DFT results

Within r2SCAN-D4//ωB97X-D3(BJ), the gas-phase dissociative ionization e⁻ + SbH2Et → SbHEt + H⁺ + 2 e⁻ (remark: not checked against measurements) is found to have a thermochemical onset at 0 K of 16.35 eV.
the gas-phase electron–GeHCl$_{2}$ collision process yielding the GeHCl⁺ fragment ion, a neutral Cl atom and 2 free electrons was studied in PBE0-D3(BJ)//ωB97X-D3(BJ) (remark: not checked against measurements), where its thermochemical onset at 0 K equals 11.97 eV.
wurtzite ZnO with Mg on 16.7% of the cation sites ((0001) film at -3% biaxial strain, one quasi-random Zn40Mg8O48 cell, single domain) was studied in r2SCAN (remark: the same calculation in r2SCAN+rVV10 missed its lab check), where its effective d$_{33}$ of a film clamped by its substrate, along the film normal equals 3.49 pm/V.
the reaction Rh(chd)* + O* → Rh* + cyclo[CH(O)CH2CH2CHCHCH]* on Rh(111) (chd: 1,3-cyclohexadiene) was studied in r2SCAN+rVV10//rev-vdW-DF2 (remark: the same calculation in rev-vdW-DF2 missed its lab check; the saddle is only one stage's, and another may be higher; DFT didn't follow the whole path; the slab's lower magnetic state isn't used), where its activation barrier with respect to the separately adsorbed reactants equals 1.75 eV.
Within ωB97M-V/C-PCM//B3LYP-D4, the aqueous cleavage of the Si-N bond of Si(OH)3-NH2 (a cluster model of silicon nitride) by OH⁻ (4 further explicit waters, etchant at 1 mol/L, associative path) (remark: this method missed its lab check) is found to have a relative Gibbs energy of TS4 (Si-N bond breaking, 25 °C, separated reactants set to zero) of -2.2 kJ mol⁻¹ and a relative free energy of the product complex (PC) at 25 °C, with the sum of the isolated reactants set to zero of -51.2 kJ mol⁻¹.
An In atom (bonded to 7 O; to 5 O without the defect; 3.86 Å from the defect) at interstitial H (charge -1; as H on metal; nearest metals In at 1.8 Å, In at 2.0 Å, Ga at 3.3 Å, Ga at 3.4 Å and Ga at 3.5 Å) in amorphous indium gallium oxide with an atomic In:Ga ratio of 3:1 was studied in HSE06 on r2SCAN geometries (remark: such values missed their lab check, which had only other elements; a learned potential made the glass; usually not the lowest form at this charge; includes a lasting rearrangement of the glass), where its indium-115 quadrupolar coupling C_Q equals 285 MHz.
Within rev-vdW-DF2, phosphorus interstitial in the subsurface region of tetragonal MoSi$_{2}$(112) (Si-terminated) (1.2 P atoms/nm², lowest-energy site within 2.15 Å below the surface) (remark: a host atom moved far off its site; metastable, as a structure with a displaced host atom lies over 1 eV lower) is found to have a lowest of three vibrational eigenfrequencies with only the P atom free to move of 299 cm^-1, a wavenumber ν̃ of the second highest of three localised phosphorus vibrations in a static lattice of 347 cm^-1 and a P local vibrational mode (LVM) frequency, highest of three, host frozen of 465 cm^-1.
gaseous InCl(OH) (name: chloro(hydroxo)indium) was studied in ωB97M-V without VV10//ωB97X-D3(BJ), where its permanent dipole moment equals 3.66 D.